Formula & Symmetry & System & Method & Remark & Surface energy [J/m²] \\
\hline
tetragonal AuPd$_{4}$Nb$_{5}$(101) slab & No. 123 & 11.1 Å slab & PET-OMAD-S (machine-learned potential) & - & 2.34 \\
monoclinic Ag$_{3}$Pt(010) slab & No. 12 & 8.5 Å slab & DFT-HSE06 & doubtful: it includes the strain energy of another functional's geometry & 1.09 \\